Simulation summary

PBE0 run on potassium hexafluoroosmate(V) (R-3, #148) finished: E_form = -2.31 eV atom⁻¹
HSE run on Ge17Se3 (Pmma, #51) finished: E_form = -0.05 eV atom⁻¹